Simulation summary

| compound | case | functional | remark | result |
|---|---|---|---|---|
| InGaZnO₄ (amorphous, low density, 4.75 g/cm³) | O atom (bonded to 1 Ga and 2 Zn; 3.62 Å from the defect) at an O vacancy (charge +2; the missing O was bonded to 2 Ga and 1 Zn; nearest metals Ga at 2.5 Å, Ga at 2.9 Å, Zn at 3.0 Å, Ga at 3.6 Å and In at 3.8 Å) | r²SCAN | not checked against measurements; a learned potential made the glass; without the cell's charged background, about 0.2 eV higher per unit of positive charge; with the core hole its sign may differ | initial-state O 1s binding-energy shift (relative to its element's mean in the defect-free film) -0.37 eV; initial-state O 1s binding-energy shift (relative to the same atom without the defect) 0.42 eV |
| amorphous ternary oxide containing indium and zinc in a mole ratio of 1 to 5 | O atom (bonded to 1 In and 3 Zn; 3.51 Å from the defect) at an O vacancy holding one H (charge -1; as H on metal; the missing O was bonded to 4 Zn; nearest metals Zn at 1.8 Å, Zn at 1.9 Å, Zn at 2.4 Å, Zn at 2.6 Å and Zn at 3.2 Å) | r²SCAN | not checked against measurements; a learned potential made the glass; it may ionize in a larger cell; metals trap two of the electrons, and in HSE06 such forms are almost never as stable as charge +1; without the cell's charged background, about 0.2 eV higher per unit of positive charge; with the core hole its sign may differ | initial-state O 1s binding-energy shift (relative to its element's mean in the defect-free film) 0.40 eV; initial-state O 1s binding-energy shift (relative to the same atom without the defect) -0.23 eV |
| a-HfO₂ between two TaN(001) contacts (4.8 extra O/nm²) | model's only O atom bonded to two Hf and two Ta in the amorphous HfO2 in a stack | PBEsol on r2SCAN geometries | atoms' shifts narrowly missed their lab check; one small model of the interface; the stack has a lower, rebuilt form; the shift's zero is unsure by a few tenths of an eV | initial-state O 1s binding-energy shift (relative to the mean line 3 to 5.5 Å from the metal in the amorphous HfO2) 0.27 eV |